Computed values

Ti3MnC4 (titanium manganese carbide) [Cmmm, No. 65] by DFT (r2SCAN) -> density 5.25 g/cm³, energy above competing phases 80 meV/atom, cohesive energy 6.64 eV/atom, states at Fermi level 0.07 per eV per atom
Sr2InAlO5 (strontium indium aluminum oxide) [P2_1/m, No. 11] by DFT (r2SCAN) -> density 5.22 g/cm³, energy above competing phases 39 meV/atom, cohesive energy 5.44 eV/atom
BaW2O7 [P21/c] by r2SCAN+rVV10 -> density 7.72 g/cm³, energy above competing phases -4 meV/atom, cohesive energy 6.57 eV/atom
S6O18 [P-1, No. 2] by r2SCAN+D4 -> density 2.48 g/cm³, energy above competing phases 14 meV/atom [experimental value: S6O18 (γ, Pna21): density 2.29 g/cm³]
SnMo2O7 (tin molybdenum oxide) [P2_1/c, No. 14] by r2SCAN+rVV10 -> density 6.00 g/cm³, energy above competing phases 32 meV/atom, states at Fermi level 0.14 per eV per atom
LuCuO3 (lutetium copper oxide) [Pnma, No. 62] by r2SCAN+U -> density 8.76 g/cm³, energy above competing phases 72 meV/atom
Ni2Se3 (nickel selenide) [R-3, No. 148] by r2SCAN+rVV10 -> density 6.83 g/cm³, cohesive energy 3.93 eV/atom, states at Fermi level 0.398 per eV per atom
SrTiF6 (strontium titanium fluoride) [R-3m, No. 166] by DFT (r2SCAN) -> density 4.01 g/cm³, energy above competing phases -72 meV/atom, cohesive energy 5.40 eV/atom
BaBi intermetallic [P6_3/mmc, No. 194] by DFT (r2SCAN) -> density 6.31 g/cm³, cohesive energy 3.25 eV/atom, states at Fermi level 0.009 per eV per atom
Nb3N2 (niobium nitride) [P-31m, No. 162] by DFT (r2SCAN) -> density 8.21 g/cm³, energy above competing phases 29 meV/atom, cohesive energy 6.91 eV/atom, states at Fermi level 0.32 per eV per atom
Y3RuSb6 (yttrium ruthenium antimonide) [P2_1, No. 4] by r2SCAN+rVV10 -> density 6.67 g/cm³, energy above competing phases 71 meV/atom, cohesive energy 4.51 eV/atom, states at Fermi level 0.18 per eV per atom
AlTaWO7 [C2], no spin by r2SCAN+rVV10 -> density 7.82 g/cm³, cohesive energy 6.87 eV/atom
Ca3ScAlSb4 (calcium scandium aluminum antimonide) [P1, No. 1] by DFT (r2SCAN) -> density 4.26 g/cm³, energy above competing phases 58 meV/atom, cohesive energy 3.66 eV/atom
Mn2Sn2O5 (manganese tin oxide) [Pc, No. 7] by r2SCAN+U+rVV10 -> density 5.87 g/cm³, energy above competing phases 21 meV/atom
AlGe (aluminum germanide) [P-1, No. 2] by DFT (r2SCAN) -> density 4.20 g/cm³, energy above competing phases 29 meV/atom, cohesive energy 3.71 eV/atom, states at Fermi level 0.21 per eV per atom
YZr2Te3 (yttrium zirconium telluride) [P6_3/mmc, No. 194] by r2SCAN+rVV10 -> density 7.11 g/cm³, energy above competing phases 127 meV/atom, cohesive energy 5.11 eV/atom, states at Fermi level 0.56 per eV per atom
YSc(BO3)2 [C2, No. 5] by DFT (r2SCAN) -> density 3.79 g/cm³, energy above competing phases 100 meV/atom, cohesive energy 6.98 eV/atom
CsAuGeS4 [P42/mnm] by DFT (r2SCAN) -> density 3.63 g/cm³, energy above competing phases 0 meV/atom, cohesive energy 3.48 eV/atom
Ca2Bi2(PO4)3Cl [P1, No. 1] by r2SCAN+rVV10 -> density 4.82 g/cm³, cohesive energy 5.29 eV/atom
Mn5SiO12 [Cmmm, No. 65] by DFT (r2SCAN) -> density 5.10 g/cm³, energy above competing phases 40 meV/atom, cohesive energy 5.19 eV/atom
Ba2GaSe3 (barium gallium selenide) [C2/m, No. 12] by DFT (r2SCAN) -> density 4.64 g/cm³, energy above competing phases 50 meV/atom, cohesive energy 4.19 eV/atom
ScSbN [P3m1, No. 156] by r2SCAN+rVV10 -> density 5.88 g/cm³, energy above competing phases 522 meV/atom, cohesive energy 4.92 eV/atom, states at Fermi level 0.23 per eV per atom
PtSc2O4 (platinum scandium oxide) [Immm, No. 71], non-spin-polarized by DFT (r2SCAN) -> density 6.55 g/cm³, cohesive energy 6.34 eV/atom
SrYPd2Bi3 [P-4m2] by DFT (r2SCAN) -> density 8.36 g/cm³, energy above competing phases 144 meV/atom, cohesive energy 3.68 eV/atom, states at Fermi level 0.39 per eV per atom
Ge2Si [Cmcm] by DFT (r2SCAN) -> density 4.40 g/cm³, energy above competing phases 21 meV/atom, cohesive energy 4.12 eV/atom
ZnGa2Te4 [Pc] by r2SCAN+rVV10 -> density 5.62 g/cm³, energy above competing phases 9 meV/atom, cohesive energy 2.98 eV/atom [experimental value: ZnGa2Te4 (phase not stated): density 5.67 g/cm³ (structure assignment uncertain)]
BaY2WTe6 (barium yttrium tungsten telluride) [P2_1/m, No. 11] by r2SCAN+rVV10 -> density 5.94 g/cm³, energy above competing phases 81 meV/atom, cohesive energy 4.68 eV/atom, states at Fermi level 0.14 per eV per atom
ZnGaSnSb3 (zinc gallium tin antimonide) [Cc, No. 9] by r2SCAN+rVV10 -> density 5.68 g/cm³, energy above competing phases 6 meV/atom, cohesive energy 2.88 eV/atom
Mo3Si (molybdenum silicide) [I4/mcm, No. 140] by DFT (r2SCAN) -> density 8.75 g/cm³, cohesive energy 5.43 eV/atom, states at Fermi level 0.668 per eV per atom [experimental value: Mo3Si (cubic, Pm-3n): density 8.97 g/cm³ (theoretical density)]
Y4B (yttrium boride) [Cmcm, No. 63] by DFT (r2SCAN) -> density 4.50 g/cm³, energy above competing phases 83 meV/atom, cohesive energy 4.64 eV/atom, states at Fermi level 0.91 per eV per atom
Cu2RuS3 (copper ruthenium sulfide) [Pca2_1, No. 29] by r2SCAN+rVV10 -> density 6.14 g/cm³, energy above competing phases 59 meV/atom, cohesive energy 4.45 eV/atom
Co6O7 (cobalt oxide) [C2/m, No. 12] by r2SCAN+U+rVV10 -> density 5.72 g/cm³, energy above competing phases 140 meV/atom